DFT results

r²SCAN + T-matrix run on diamond cubic Si, substitutional Ge atom, neutral (remark: not checked against measurements) finished: phonon-scattering resonance frequency f_res = 3.3 THz
PBEsol run on Al3Zr (I4/mmm), randomly placed interstitial O atoms, D023 structure, 5.8 per 100 lattice sites finished: DOS at EF = 0.31 states/(eV atom)
r²SCAN+rVV10 run on indium-doped ZrO₂ in the polar Pca2_1 phase, In on 6.25% of cation sites with compensating V_O on 1.56% of O sites, stress-free, one quasi-random Zr30In2O63 cell, uniform polarization reversal with oxygen crossing the cation planes, through Pbcm finished: saddle-point volume per cation site = 33.40 Å³, computed Eg (at the transition state) = 3.8 eV
r²SCAN run on melt-quenched amorphous InGaZnO₄ (quench rate 270 K/ps), In atom (with a share of the trapped electrons; neighbours O at 2.10, 2.14, 2.27, 2.28 and 2.35 Å; nearest metal Ga at 3.02 Å; 2.06 Å from the defect) at an O vacancy (charge 0; the missing O was bonded to 2 In and 1 Ga; nearest metals In at 1.7 Å, In at 2.1 Å, Ga at 2.4 Å, Ga at 3.1 Å and Ga at 3.4 Å) (remark: such values missed their lab check, which had only other elements; a learned potential made the glass; the structure isn't a minimum in HSE06; the sign means little, as η is near 1) finished: QCC C_Q for In-115 = -227 MHz, η (EFG) = 0.87